Calculated properties

L10 VPt (110) surface, slab thickness = 13.2 Å; r2SCAN+SOC; density of states within about 0.2 eV of the Fermi level: 0.893 states/eV per atom
Be4Si4SbNAs6 in P1; WC (remark: doubtful: it includes the strain energy of another functional's geometry); energy of mixing from Be2Si2NAs3 and Be2Si2SbAs3 in the C2 structure: 68.86 meV/atom